HSE06-D3(BJ)//r²SCAN+rVV10 run on amorphous SiO2 with 4.1 OH/nm², reaction [C7H17NO2Si]H* + MoCl5 → [C7H17NO2Si]MoCl4* + HCl at a full inhibitor layer of (3-aminopropyl)triethoxysilane (bound by APTES + H* → SiC7H18NO2* + C2H6O; 1.4 per nm²), less one molecule per cell,, A = 1.45 nm² per cell (remark: not checked against measurements; one patch of a glass that a learned potential made; the separated products may be too high; the slab has a lower form) finished: overall reaction energy, separated reactants to separated products = -0.24 eV
ωB97M-V//r²SCAN+rVV10 run on amorphous HfO2 with 6.7 OH/nm², reaction O-H* + Hf(OtBu)4 → O-Hf(OtBu)3* + tBuOH (Hf(OtBu)4 = tetrakis(tert-butoxo)hafnium) at a full inhibitor layer of butanethiol (bound by BuSH + OH* → C4H9S* + H2O; 3.3 per nm²), A = 1.19 nm² per cell (remark: not checked against measurements; a surface atom is drawn up, over an unknown barrier; one patch of a glass that a learned potential made) finished: reaction energy before product desorption, relative to the separated reactants = -0.24 eV, overall reaction energy, separated reactants to separated products = 0.33 eV
r²SCAN+rVV10//rev-vdW-DF2 run on the reaction NH* → H* + N* on Ru(10-15) (remark: not checked against measurements) finished: ΔrE for separately adsorbed species = -0.35 eV
r²SCAN+rVV10//rev-vdW-DF2 run on reaction Ni(CH3CH(CH2)CH3)(tmeda)Cl* → Ni(CH3C(CH2)CH3)(tmeda)Cl* + H* on Al/Ni-terminated NiAl(110), tmeda: tetramethylethylenediamine (remark: this method puts whole depositions too far uphill) finished: ΔrE for separately adsorbed species = -0.19 eV
r²SCAN+rVV10//rev-vdW-DF2 run on CH3CHCH2* → CH2CHCH2* + H* step on the Si-terminated IrSi(011) slab (axes b < a < c) (remark: not checked against measurements) finished: ΔrE for separately adsorbed species = -0.35 eV
rev-vdW-DF2 run on the reaction CH3CHCH2* → CH2CHCH2* + H* on Al/Rh-terminated RhAl(110) (remark: not checked against measurements) finished: ΔrE for separately adsorbed species = -0.12 eV
rev-vdW-DF2//r²SCAN+rVV10 run on amorphous Al2O3 with 7.2 OH per nm², reaction O-H* + MoO2Cl2 → O-MoO2Cl* + HCl at a full inhibitor layer of butyltrihydroxysilane (bound by Si(nBu)(OH)3 + OH* → SiC4H11O3* + H2O; 3.6 per nm²), 1.11 nm² cell (remark: not checked against measurements; one patch of a glass that a learned potential made; the separated products may be too high; the slab has a lower form) finished: overall reaction energy, separated reactants to separated products = 0.23 eV
optB88-vdW//rev-vdW-DF2 run on decomposition of the AlH adsorbate to Al and H adatoms on tungsten (110) (remark: this method puts whole depositions too far uphill) finished: ΔrE for separately adsorbed species = -0.32 eV